Calculations on the intermediate in the aqueous cleavage of the Sn-O bond of Sn(CH3)(OH)2-OSn(OH)2CH3 (a cluster model of a tin-oxo resist) by acetic acid (3 further explicit waters, etchant at 1 mol/L, a path on which the metal first binds the new group; at this point: with the bond whole and a new group other than water on the metal) with ωB97M-V/SMD//B3LYP-D4 yield a Sn–O(leaving group) Wiberg bond index of 0.51. With DD-r2SCAN, we obtain for Sn on Zn's site in wurtzite ZnO [P63mc] (net spin 0 μB at charge +2 and 1 μB at charge +1) a trap level E_t − E_v (2+/+) of 2.85 eV and a trap depth E_c − E_t (2+/+) of 0.50 eV. Calculations on initially bare Cu2O(111), after replacing 4.8 O per nm² by 2 Cl each (1.24 nm² cell) with r2SCAN+rVV10 (remark: a rebuilt layer, which a real surface needn't reach) yield a mean net atomic charge (Bader) before modification, surface Cu that gains 1 added Cl neighbours of 0.52 e, a final-state mean Bader charge of surface copper bonded to 1 added Cl of 0.55 e, a mean length of the intact back bonds to Cu, O before the modification (surface Cu bonded to 1 Cl of the added atoms) of 2.498 Å and a mean length of the intact back bonds to Cu, O after the modification (surface Cu bonded to 1 Cl of the added atoms) of 2.675 Å. With r2SCAN ΔSCF on HSE06 geometries, we obtain for an O atom (bonded to 2 Si at 1.64 to 1.68 Å with an angle of 135°; 3.0 Å from the defect's centre; 0.4 Å into the Si from the interface) at a Si vacancy (charge -1; spin moment 1 μB; 2.1 Å into the Si from the interface) in a stack of SiO2 on Si(001) under 1.5% biaxial compression (remark: atoms' shifts narrowly missed their lab check; one small model of the interface; the mean of any spin-split line; includes this model's interface dipole) an O 1s chemical shift from the average binding energy in the bulk-like region of the amorphous SiO2 in the absence of the defect of -2.20 eV. With HSE, we obtain for C incorporated on the O sublattice (C_O) in hexagonal La2O3 [P-3m1] (total magnetic moment 1 μB for q = +5 and 0 μB for q = +4, metastable configuration at q = +5) (remark: it has rearranged away from the named sites; one charge is never the lowest (negative U); an unsure charge correction; from an extrapolated curve; such values missed their lab check) a relaxation energy in charge state +5, from the equilibrium geometry of charge state +4 of 1.32 eV and a Huang–Rhys factor on the q = +5 potential energy surface, starting from the q = +4 structure of 45. With binary-encounter-Bethe (BEB) theory on G0W0 levels//ωB97X-D3(BJ), we obtain for gaseous SnH(NMe2) (name: (dimethylamido)hydridotin) (remark: not checked against measurements) a total ionization cross section at an incident electron energy of 70 eV of 13.7 Å², a total ionization cross section at an incident electron energy of 100 eV of 12.9 Å², a total ionization cross section at an incident electron energy of 200 eV of 9.83 Å², a total ionization cross section at an incident electron energy of 500 eV of 5.59 Å² and a total ionization cross section at an incident electron energy of 1000 eV of 3.34 Å². With r²SCAN, we obtain for Ge on Si's site next to interstitial Fe in diamond cubic Si [Fd-3m] (net spin 3 μB at charge +1 and 2 μB at charge 0) (remark: the pair isn't bound at some charges; such barriers missed their lab check, and real ones can be far lower) an electron capture barrier from Marcus theory (initial charge state +1) of 0.86 eV and a Marcus barrier height for hole trapping at the defect with charge 0 of 0.03 eV. Calculations on the reaction Mn(HCOO)* + Cl* + HCOOH(g) → Mn(HCOO)2* + HCl(g) at a top Mn atom (originally bonded to 5 Cl) on (10-14) surface of MnCl2 (A = 1.58 nm² per surface cell) with ωB97M-V//r2SCAN+rVV10 (remark: not checked against measurements) yield an energy change on ligand uptake of 0.11 eV.